Ba2PdH4 in I4/mmm by WC -> V/N 17 Å3/atom
GaAlBiSb in Cc, +4.5% shear, axes [001] and [010] by PET-OMat-S (machine-learned potential) (remark: without LO-TO splitting) -> ω_max(Γ) 297 cm-1
TiNiCuSi2 in I-4m2 by HSE06 -> lowest optical-branch frequency at the BZ center (negative for an imaginary mode) 155.8 cm-1
Cr2Sn in I4/mmm by r²SCAN -> E_f 0.5 eV/atom